First-principles data

vdW-DF3-opt2 run on orthorhombic NaPS3 (space group Immm) finished: atomic volume = 23.5 Å³/atom
SevenNet-l3i5 (machine-learned potential) run on tetragonal Rb5NaSOTe (space group P4mm) finished: G_VRH = 4.59 GPa, E_VRH = 12.38 GPa, largest normal-mode wavenumber at the simulation cell's Brillouin-zone center = 379.6 cm^-1, formation energy referenced to the P4/mmm phases of Rb5NaO2Te and Rb5NaS2Te = 9.922 meV per atom, Poisson's ratio (Voigt–Reuss–Hill average) = 0.349
DFT (LDA) run on SiGe (space group P-6m2) finished: atomic volume = 20.8 Å³/atom
PBEsol+U run on tetragonal CsLiZnSe2 (space group I-4m2) finished: orientationally averaged effective hole mass (harmonic average) = 0.543 mₑ
DFT (PBEsol) run on TaRuBi (space group F-43m) finished: lowest zone-center optical phonon frequency (negative if imaginary) = 138.6 cm^-1, birefringence n∥ − n⊥ relative to the optic axis = 0.000
DFT (r2SCAN) run on tetragonal Ni2CuGa (space group I-4m2), on the lattice of Ni2CuAl finished: average nearest-neighbor distance = 2.517 Å, average Ga-site bond length (12 nearest neighbors) = 2.519 Å
hybrid DFT (HSE06) run on rhombohedral InAlN2 (space group R-3m), +0.8% biaxial strain in the (11-20) plane finished: computed bandgap = 2.97 eV; vs experimental value: Al0.5In0.5N (alloy, wurtzite, P63mc): optical gap 2.56 eV (film, sputtered on sapphire, degenerate n-type 10^20-10^21 cm-3, Burstein-Moss shifted)
PET-OMAD-S (machine-learned potential) run on orthorhombic Ga3PAsSb (space group Imm2) finished: lowest zone-center optical phonon frequency (negative if imaginary) = 61.37 cm^-1
PET-OMat-S (machine-learned potential) run on AgMnInS3 (space group P1) finished: atomic volume = 24.0 Å³/atom
DFT (r2SCAN) run on PbSn5Se6 (space group C2/m) (remark: without LO-TO splitting) finished: highest optical phonon frequency at Γ = 144 cm^-1
PBEsol+SOC run on tetragonal Co5Li (space group P4/mmm) finished: density of states within about 0.2 eV of the Fermi energy = 1.039 states/eV per atom, largest local magnetic moment (spin contribution) = 1.657 μ_B, maximum on-site orbital magnetic moment (absolute value) = 0.087 μ_B
HISS run on B4AsP3 (space group Cm) finished: atomic volume = 11.9 Å³/atom